{"compound": "SnSi9", "space_group": "Imm2", "method": "mBJ", "hole conductivity effective mass (directional harmonic mean) [m_e]": 0.315}
{"compound": "TiSi2O6", "space_group": "C2", "system": "+1.5% biaxial strain in the (001) plane", "method": "LDA+U", "hole conductivity effective mass (directional harmonic mean) [m_e]": 2.874}